Calculated properties

When MnPS3 (space group C2/m) (+2.4% biaxial strain in the (001) plane, other dimensions held) is calculated with DFT-HSE06, the calculated band gap is 2.85 eV. When unstrained MnPS3 (monoclinic, C2/m) is measured, the optical gap is 3.0 eV.

We ran DFT-PBEsol on trigonal InGa2ScN4 (space group P3m1) ([0001] axis strained uniaxially by +0.5%) (remark: doubtful) and found that its ε_s is 12.3.